dried non-crystalline SiO2 with strained, surface-exposed Si and free OH at an areal density of 1.4 nm⁻², Cl atom (in Cl5Si2; bonded to Si; one of 5 alike) of reacted Si2Cl6 (split into Cl5Si2 (on O) and Cl (on Si)), at a coverage of 0.69/nm² by r²SCAN+rVV10 (remark: one small patch, and a learned potential made the glass; the surface is metastable, as it has a lower form; other products may be lower) → Cl–Si bond length 2.04 Å, perpendicular height above the outermost heavy atom of the adsorbate-free substrate 2.1 Å
pristine Ru(0001), Cl atom (bonded to Si, and to Ru of the surface; one of 3 alike) of intact adsorbed SiCl4, at a coverage of 0.99/nm² by r²SCAN+rVV10 (remark: at best metastable, as a reacted form is lower) → Cl–Si bond length 2.04 Å, length of the Cl-Ru bond to the substrate 2.65 Å, perpendicular height above the outermost heavy atom of the adsorbate-free substrate 2.7 Å